Compound & Space group & Case & Theory & Remark & Theoretical band gap [eV] & experiment \\
\hline
elpasolite cesium silver bismuth chloride & - & - & M05-2X & - & 5.46 & band gap = 2.77 eV (double perovskite) \\
SrMn2Al9 & P6/mmm & - & BEEF-vdW & - & 0.00 & - \\
RaSb2O6 & P-31m & -1.5% biaxial strain in the (0001) plane & DFT-r2SCAN & - & 3.77 & - \\
D019 Co$_3$W & - & -1.2% biaxial strain in the (0001) plane & HSEsol & - & 0.00 & - \\
Sr2ZnPAs & Cmc21 & - & mBEEF & - & 1.08 & - \\
tetragonal Zr$_2$Pr$_2$O$_5$S$_2$ & I4/mmm, tetragonal & - & DFT-HSE06 & - & 3.01 & - \\
orthorhombic Mo$_3$TaS$_8$ & Imm2, orthorhombic & - & HSE06+D3(BJ) & - & 0.00 & - \\
trigonal K$_3$ClBr$_2$ & P-3m1, trigonal & - & evGW0@r2SCAN & - & 7.77 & - \\
Zr2S3Se & C2/m & - & HSE06+D3(BJ) & - & 1.21 & - \\
monoclinic NbLi$_3$S$_2$Se$_2$ & Cc, monoclinic & Cc order with 67% unlike pairs & HLE17 & doubtful: a label or description may not fit the structure that was computed & 2.65 & - \\
monoclinic NbInS$_3$ & P2$_1$/m, monoclinic & -1% biaxial strain in the (100) plane & HSE06+D3(BJ) & - & 0.00 & - \\
tetragonal ZnCoZr$_2$ & P4/mmm, tetragonal & on the lattice of Ti2CoZn & DFT-HSE06 & - & 0.00 & - \\
trigonal PdCsO$_6$Cl & P312, trigonal & - & DFT-HSE06 & - & 3.09 & - \\
Na2AgTlF6 & R3 & -2% biaxial strain in the (11-20) plane & B3LYP & - & 3.09 & - \\
triclinic AlSe$_2$ & P-1, triclinic & - & HSE12s & - & 1.84 & - \\
orthorhombic Rh$_4$SmLaSi$_4$ & Cmmm, orthorhombic & +1% biaxial strain in the (010) plane & PBEsol+DMFT & 4f levels left out & 0.00 & - \\